First-principles data

[LDA] Zn3S2Se (Cc, no. 9): atomic volume = 19.4 A^3/atom
[PBE] TaNb2C3 (P-3m1, no. 164), (10-10) face, 11.0 Å film: surface formation energy = 3.15 J/m^2
[WC] trirutile ZnSb2O6, neutral Zn vacancy (VZn), 36-atom cell (remark: doubtful: the moment doesn't fit the electron count, so bands are partly filled on this k-mesh): total spin moment per cell = 1.375 μ_B, maximum spin magnetic moment on a single atom = 0.227 μ_B
[PW91] beta-Si3N4: computed smallest direct gap = 4.497 eV; vs experiment: Si3N4 (γ, spinel, Fd-3m): band gap 5.05 eV (direct)
[r²SCAN] face-centered cubic Ti, neutral H in an interstitial position (H_i), 36-atom cell, from the pure elements: formation energy = -0.81 eV
[PBE] Ir4Pd2ZnCuB4 (P1): mean nearest-neighbour (NN) distance of zinc for a coordination number of 3 = 2.482 angstrom
[rev-vdW-DF2] ThSiS (I4/mmm) (remark: doubtful): DOS within ~0.4 eV of E_F = 0.204 states/eV per atom
[EAM (force field)] fct CoPt, (110) face, 7.5 Å film: surface formation energy = 2.55 J/m^2
[PBEsol] MgZnW2O8 (P2, no. 3), neutral W vacancy (VW) (site 2 of 2), 24-atom cell: total spin moment per cell = 6 μ_B, maximum spin magnetic moment on a single atom = 0.975 μ_B
[SevenNet-l3i5 (machine-learned potential)] SnSi2Ge3 (P3m1), (11-20) surface, 6.1 Å film, hydrogen-capped: E_surf with the bulk solid and H2 molecules as reference states = 0.389 J/m^2
[PBEsol] InGaAl2P4 (P3m1, no. 156), (11-20) face, 7.8 Å film: computed band gap = 1.78 eV
[r²SCAN+D3(BJ)] Zr2Sn2S7Se (P3m1, no. 156), Ga at the Sn position (GaSn) (site 2 of 2), 1 in 6: cell length a = 3.677 angstrom, cell length c = 23.22 angstrom, mean dopant-site bond length (CN = 6) = 2.485 angstrom, ΔV_atom/V_atom = -2.769 %